Simulation summary

Task: estimate the B3LYP-D4/C-PCM with 12 explicit outer waters result for [In(C2H6O2)(H2O)5]³⁺(aq) (octahedral, singlet, ligand bound by 1 alcohol OH, protonated at alcohol O and coordinated alcohol O; ligand, in any protonation state: ethylene glycol) (remark: a species may have a lower form).
Answer: mean bond length from In to the ligand's alcohol OH 2.220 Å, In–water bond distance (avg.) 2.197 Å, H-bond count with outer waters (solute as donor) 10 and count of accepted hydrogen bonds from outer-sphere water 2